DFT results

WC run on cubic Ti4C3O (No. 221) (remark: doubtful: it includes the strain energy of another functional's geometry) finished: heat of formation = -1.40 eV atom⁻¹
HSE06 run on (1 1 0) tetragonal Zr4VCN4 surface (No. 107), film thickness 9.0 Å finished: work function = 2.39 eV